| crystal | space group | case | method | remark | net spin moment of the cell [μB] | largest spin moment on one atom [μB] |
|---|---|---|---|---|---|---|
| Zn2Sr2P3 | P-1 | P-site Sn (4-fold site), 1 in 12 | r²SCAN | doubtful | 0.222 | 0.038 |
| titanite-type AlCaSiO4F | - | Si-site Sb, 1 in 4 | GGA-PBEsol | - | 1 | 0.206 |
| CdAg2SiS3Te | Cm | Te-site Br, 1 in 4 | HSE | doubtful | 0.250 | 0.058 |
| Al2Ga2ZnMgO8 | Imm2 | neutral H at an interstitial site, 28-atom cell | GGA-PBEsol | - | 1 | 0.394 |
| OsRb2F2Cl4 | C2/m | neutral interstitial F, 36-atom cell | GGA-PBEsol | - | 9 | 1.169 |
| MnY2Se4 | Fd-3m | neutral Se-site vacancy, 28-atom cell | GGA-PBEsol | doubtful: the moment doesn't fit the electron count, so bands are partly filled on this k-mesh | 18.11 | 4.210 |
| copper cobalt germanium sulfide | I-42m | Cu-site Ag, 1 in 8 | DFT-LDA | not the ground state | 11.96 | 2.146 |
| SnZrHf2Se8 | P3m1 | Se-site Br (site 3 of 8), 1 in 24 | rVV10 | doubtful | 0.432 | 0.066 |
| Al2Ga5P7 | R3m | neutral P-site vacancy (site 3 of 7), 42-atom cell | optB88-vdW | doubtful: the moment doesn't fit the electron count, so bands are partly filled on this k-mesh | 0.725 | 0.148 |
| NaIBr2 | P63/mmc | Se substituting for Br, 1 in 16 | r²SCAN+D3(BJ)-ATM | - | 1 | 0.306 |
| BeGePAs | I212121 | neutral P-site vacancy, 64-atom cell | GGA-PBEsol | doubtful | 0.500 | 0.059 |
| scheelite-type scandium vanadate | - | vanadium-site Hf, 1 in 10 | r²SCAN+rVV10 | - | 1 | 0.111 |
| alpha-vanadium pentoxide | - | vanadium-site Ga, 1 in 8 | GGA-PBEsol | - | 1.988 | 1.057 |
| thortveitite-type indium germanate | - | In-site W, 1 in 6 | GGA-PBEsol | doubtful: the moment doesn't fit the electron count, so bands are partly filled on this k-mesh | 1.444 | 0.615 |
| PdYAs | P31m | neutral As-site vacancy (next to 3 Pd and 6 Y), 27-atom cell | mBEEF | doubtful: the moment doesn't fit the electron count, so bands are partly filled on this k-mesh | 0.533 | 0.039 |
| α-MoO3 | Pnma | Mn substituting for Mo, 25% Mn | mBEEF | - | 1 | 0.992 |
| Mg2GeSiN4 | Pmn21 | Bi substituting for Si, 1 in 4 | r²SCAN | - | 1 | 0.251 |
| zinc blende gallium nitride | F-43m | Ga-site Te, 1 in 16 | GGA-PBEsol | doubtful: the moment doesn't fit the electron count, so bands are partly filled on this k-mesh | 0.703 | 0.133 |
| Zn2CdMg2S5 | I-4m2 | S-site As (next to 2 Cd and 2 Mg), 1 in 25 | GGA-PBEsol | - | 1 | 0.326 |
| ScNiNO | Pmmm | neutral N vacancy, 32-atom cell | HSE | - | 0.335 | 1.630 |
| BaVS2O8 | R-3 | neutral O vacancy (3-fold site), 36-atom cell | GGA-PBEsol | - | 9 | 2.329 |
| antiferrodistortive strontium titanate | - | Sr-site Rh, 1 in 8 | r²SCAN+D3(BJ)-ATM | - | 3 | 2.276 |
| Ca3NSb | P63/mmc | Sb-site Si, 1 in 6 | HSE | doubtful | 0.250 | 0.027 |
| Mg3CdSn2O8 | C2/m | In substituting for Sn, 1 in 4 | vdW-DF-cx | - | 0.975 | 0.181 |